Calculated properties

monoclinic (P21/c) ZrO2 with Yb on 12.5% of the cation sites and compensating vacancies on 3.12% of the O sites, stress-free, one quasi-random Zr28Yb4O62 cell / HSE06 on r2SCAN+rVV10 geometries (remark: not checked against measurements; 4f levels left out) / E$_{HOMO}$ − E$_{HOMO}$(polar Pca2_1 phase), anion-aligned: -0.03 eV / ΔE$_{C}$ relative to the polar Pca21 phase (aligned at the anions): -0.27 eV